Simulation summary

PBEsol on HSE06 geometries predicts that the N-vacancy pair (N_O–V_O) in alpha-Al2O3 (charge +2, spin 1/2, about C1 symmetry, nucleus: Al with 4 O at 1.80 to 1.92 Å and 1 N at 1.92 Å, 1.92 Å from the atom with the most spin) has a ²⁷Al quadrupolar coupling constant of 9.81 MHz and a ∫(ρ↑ − ρ↓) dV over the atom's Voronoi cell of -0.005 electrons.